First-principles data

According to DD-RSH-CAM, Ba1 O4 Si1 Sr1 (P2₁/m, No. 11) has a theoretical widest DOS gap near the Fermi level E_F of 8.371 eV and a theoretical HOMO-LUMO energy gap ΔE_HL of 8.371 eV.
According to HSE06@PBE, a 2D form of ordered As₂S₁.₅Te₁.₅ has a theoretical widest DOS gap near the Fermi level E_F of 1.252 eV and a theoretical HOMO-LUMO energy gap ΔE_HL of 1.252 eV.
According to HSE06, substitutional titanium on the magnesium site (Ti_Mg) in MgSiO₃ post-perovskite (Cmcm, No. 63) (1 out of 10) has a theoretical widest DOS gap near the Fermi level E_F of 3.918 eV, a theoretical HOMO-LUMO energy gap ΔE_HL of 2.583 eV and a total spin moment per cell of 2 Bohr magnetons. Experimentally, undoped MgSiO3 (enstatite, Pbca) has a band gap of 8.8 eV (300 K, normal-incidence specular reflectance).
At the HSE06 level, substitutional cadmium on the copper site (Cd_Cu) in Cu1 K1 Te1 (P6₃/mmc, No. 194) (1 out of 8) shows a theoretical widest DOS gap near the Fermi level E_F of 0.923 eV and a theoretical HOMO-LUMO energy gap ΔE_HL of 0.000 eV.